Compound & System & Theory & Remark & E$_{ads}$ of the reactant prior to reaction (more negative = stronger binding) [eV] & E(product) − E(separated reactants) [eV] \\
\hline
Si(100)-(2×1), with one H on each dimer atom & etch step (*Si)2(*SiH)SiH + HCl(g) → (*Si)(*SiH)SiHCl + *SiH (HCl breaking the Si-Si back bond), 1.18 nm² cell & RPBE//r²SCAN+rVV10 & not checked against measurements & 0.15 & 0.23 \\